Simulation summary

crystal & case & theory & remark & result \\
\hline
P42/nmc tetragonal ZrO$_2$, Y on 6.25% of cation sites, compensating O vacancies on 1.56% of O sites & clamped to the polar phase's (111) plane at +2% biaxial strain, in its own lowest orientation, one quasi-random Zr30Y2O63 cell & r2SCAN+rVV10 & the tetragonal cell is distorted, and is tetragonal only on average & average transverse effective charge Z*$_T$ of Y 3.98 e; average transverse effective charge Z*$_T$ of Zr 5.35 e; average transverse effective charge Z*$_T$ of O -2.67 e \\
yttrium–scandium co-doped tetragonal HfO$_2$ (P42/nmc), on 3.12% and 3.12% of cation sites respectively, with 1.56% of O sites vacant as compensation & stress-free, one quasi-random Hf30YScO63 cell & r2SCAN+rVV10 & the tetragonal cell is distorted, and is tetragonal only on average & average transverse effective charge Z*$_T$ of Y 3.95 e; average transverse effective charge Z*$_T$ of Hf 5.21 e; average transverse effective charge Z*$_T$ of Sc 3.83 e; average transverse effective charge Z*$_T$ of O -2.60 e \\
monoclinic (P21/c) Hf0.5Zr0.5O2 with Y on 3.12% of the cation sites, Gd on 3.12% of the cation sites and compensating vacancies on 1.56% of the O sites & stress-free, one quasi-random Hf15Zr15YGdO63 cell & r2SCAN+rVV10 & - & average transverse effective charge Z*$_T$ of Y 3.93 e; average transverse effective charge Z*$_T$ of Hf 5.14 e; average transverse effective charge Z*$_T$ of Zr 5.23 e; average transverse effective charge Z*$_T$ of Gd 3.93 e; average transverse effective charge Z*$_T$ of O -2.59 e \\
polar Pca2₁ Hf$_{0.5}$Zr$_{0.5}$O$_2$ containing Y on 6.25% of cation sites together with compensating O-site vacancies on 1.56% of O sites & (001) film at -2% biaxial strain, one quasi-random Hf15Zr15Y2O63 cell & r2SCAN+rVV10 & - & average transverse effective charge Z*$_T$ of Y 4.00 e; average transverse effective charge Z*$_T$ of Hf 5.22 e; average transverse effective charge Z*$_T$ of Zr 5.30 e; average transverse effective charge Z*$_T$ of O -2.63 e \\